{"formula": "cubic TaSi₃Ge₄", "sg": "P4̄3m", "xc": "LDA", "calculated electronic band gap [eV]": 0.0}